| compound | space group | case | theory | transition-state vanadium magnetic moment [μB] | V_rel (saddle point) [Å3] | minimum V-Ti distance at the transition state [angstrom] | minimum V-Si distance at the transition state [angstrom] |
|---|---|---|---|---|---|---|---|
| Ti5Si3 | P6_3/mcm | interstitial vanadium diffusion | r²SCAN | 1.90 | 14.9 | 2.34 | 2.95 |